Computed values

Crystal, Case, Theory, Remark, Grafting energy per molecule from the vapour onto the ungrafted surface (favourable when negative) [eV], Work function of the bare surface [eV]
pristine Ru(10-10), "ordered monolayer of the thiol C4H10S (R-SH → RS* + ½ H2, R = butyl), 4.36 molecules per square nanometre, with 1 in the computational cell", BEEF-vdW on rev-vdW-DF2 geometries, not checked against measurements, -2.23, 4.96